{"compound": "MoTaSe₄", "system": "neutral V_Mo center in a sheet, 36-atom cell, from the pure elements", "method": "PET-MAD-S 1.6 (machine-learned potential)", "defect formation energy [eV]": 4.75}
{"compound": "SnZrGe2Si2N8", "space_group": "Pm", "system": "neutral Si-on-Ge antisite (site 2 of 2), 28-atom cell, from the pure elements", "method": "DFT-PBE", "defect formation energy [eV]": -2.22}
{"compound": "Mo₂Hf₂C₃", "space_group": "R3m, #160", "system": "neutral V_Hf center (3-fold site), 28-atom cell, from the pure elements", "method": "PET-OMat-S (machine-learned potential)", "defect formation energy [eV]": 3.71}
{"compound": "SnSb₂Te₄", "space_group": "R3̄m, #166", "system": "neutral V_Sn center, 28-atom cell, from the pure elements", "method": "MACE-MPA-0 (machine-learned potential)", "remark": "doubtful: it includes the strain energy of another functional's geometry", "defect formation energy [eV]": 0.58}
{"compound": "PtSnHfSe₆", "space_group": "P3m1, #156", "system": "neutral Hf_Pt center, 36-atom cell, from the pure elements", "method": "PET-OMat-S (machine-learned potential)", "remark": "doubtful: it includes the strain energy of another functional's geometry", "defect formation energy [eV]": -1.52}
{"compound": "orthorhombic magnesium silicon nitride", "space_group": "Pna2₁, #33", "system": "neutral V_N center (site 2 of 2), 32-atom cell, from the pure elements", "method": "DFT-PBE", "remark": "doubtful", "defect formation energy [eV]": 5.22}
{"compound": "MoHfN₂", "space_group": "P6̄m2, #187", "system": "neutral V_Mo center, 36-atom cell, from the pure elements", "method": "revPBE", "remark": "doubtful: it includes the strain energy of another functional's geometry", "defect formation energy [eV]": -1.16}
{"compound": "MoNb₂TiN₄", "space_group": "P3̄m1, #164", "system": "neutral V_Mo center, 32-atom cell, from the pure elements", "method": "DFT-PBEsol", "defect formation energy [eV]": 1.87}
{"compound": "HgCdAsI", "space_group": "R3m, #160", "system": "neutral V_I center, 28-atom cell, from the pure elements", "method": "MACE-MPA-0 (machine-learned potential)", "defect formation energy [eV]": 1.83}
{"compound": "fluorite-type Al2Cu", "space_group": "Fm-3m", "system": "neutral Al vacancy, 24-atom cell, Al-rich", "method": "DFT-PBEsol", "defect formation energy [eV]": 2.15}
{"compound": "Bi2Sb2Se3Te3", "space_group": "P1", "system": "neutral Se vacancy (next to 2 Bi and 4 Sb), 30-atom cell, from the pure elements", "method": "r2SCAN+D4", "remark": "doubtful: it includes the strain energy of another functional's geometry", "defect formation energy [eV]": 1.78}
{"compound": "TiOsP", "space_group": "P31m", "system": "neutral Os vacancy, 27-atom cell, from the pure elements", "method": "DFT-PBEsol", "defect formation energy [eV]": 0.80}
{"compound": "Nb₂TaTiC₄", "space_group": "P4mm, #99", "system": "neutral V_C center (next to 5 Nb and 1 Ti), 32-atom cell, from the pure elements", "method": "DFT-PBEsol", "defect formation energy [eV]": 0.53}
{"compound": "PdSe (palladium monoselenide)", "space_group": "P3̄m1, #164", "system": "neutral Pd_Se center, 36-atom cell, Pd-rich", "method": "SevenNet-l3i5 (machine-learned potential)", "defect formation energy [eV]": -0.46}
{"compound": "AlGaNAs", "space_group": "P3m1, #156", "system": "neutral Ga_Al center, 36-atom cell, from the pure elements", "method": "PBE+D4", "remark": "doubtful: it includes the strain energy of another functional's geometry", "defect formation energy [eV]": 0.69}
{"compound": "Ga₃P₂As", "space_group": "P1, #1", "system": "neutral V_P center (site 1 of 4), 24-atom cell, from the pure elements", "method": "DFT-PBEsol", "defect formation energy [eV]": 2.84}
{"compound": "C₃Si₂", "space_group": "R3m, #160", "system": "neutral V_Si center (site 1 of 4), 40-atom cell, Si-rich", "method": "SevenNet-l3i5 (machine-learned potential)", "defect formation energy [eV]": 4.62}
{"compound": "MgO", "space_group": "Pm-3n", "system": "neutral H interstitial, 24-atom cell, Mg-rich", "method": "PBEsol+D3(BJ)", "defect formation energy [eV]": 1.85}
{"compound": "Cu2AlGaO4", "space_group": "P-3m1", "system": "neutral Ga-on-Cu antisite, 32-atom cell, from the pure elements", "method": "SevenNet-l3i5+D3(BJ) (machine-learned potential)", "defect formation energy [eV]": -0.34}
{"compound": "TiTa₂C₃", "space_group": "I4/mmm, #139", "system": "neutral V_Ta center, 30-atom cell, from the pure elements", "method": "DFT-PBEsol", "defect formation energy [eV]": 5.67}
{"compound": "A15 HgZr₃", "system": "neutral Zr_Hg center, 32-atom cell, Hg-rich", "method": "MACE-MPA-0 (machine-learned potential)", "defect formation energy [eV]": 1.41}
{"compound": "KBiS2", "space_group": "R-3m", "system": "neutral Bi-on-S antisite, 28-atom cell, from the pure elements", "method": "r2SCAN+rVV10", "remark": "doubtful: it includes the strain energy of another functional's geometry", "defect formation energy [eV]": 3.12}
{"compound": "NbAs₂ (niobium diarsenide)", "space_group": "I4/mmm, #139", "system": "neutral V_Nb center, 27-atom cell, Nb-rich", "method": "PBE+D3(BJ)", "defect formation energy [eV]": 2.61}
{"compound": "GeSSe", "system": "neutral Se vacancy in a sheet, under -1% of biaxial strain in its plane, 36-atom cell, from the pure elements", "method": "DFT-PBEsol", "defect formation energy [eV]": 0.07}